Calculated properties

| formula | symmetry | lab value | functional | formation enthalpy [eV/atom] |
|---|---|---|---|---|
| AgCu3O2 | #3 | - | MACE-MPA-0+D3(BJ) (machine-learned potential) | -0.3 |
| BaLa3Pd | Pm-3m | - | WC | -0.1 |
| KNaS4Ta2 | #164 | - | PET-MAD-S 1.6 (machine-learned potential) | -1.4 |
| InPrSe2 | #38 | - | DFT (r2SCAN) | -1.6 |
| chalcopyrite-type zinc silicon diphosphide | - | formation enthalpy = -123.9 kJ/mol | DFT (r2SCAN) | -0.4 |
| GeNbTi | #25 | - | DFT (r2SCAN) | -0.6 |
| ordered Zr0.5Hf0.5Ru | #225 | - | optB88-vdW | -0.8 |
| IInO6Ra | #149 | - | DFT-PBEsol | -1.4 |